DFT results

cubic distrontium germanide in Fm3̄m by r²SCAN => incompressibility 30 GPa
BiBO3 in P21/c by r²SCAN => incompressibility 62 GPa
BiGeF5 in P1 by r²SCAN => incompressibility 13 GPa
hexagonal Ba₃Fe₂PtO₉ in P6₃mc by r2SCAN+U => incompressibility 127 GPa
Ni5GaAl4 in P4/mmm by r²SCAN => incompressibility 178 GPa
HfCuAuZn in F-43m by r²SCAN => incompressibility 150 GPa
orthorhombic lanthanum yttrium sulfide in Pnma by r²SCAN => incompressibility 80 GPa
orthorhombic TbBS₃ in Pna2₁ by r²SCAN => incompressibility 62 GPa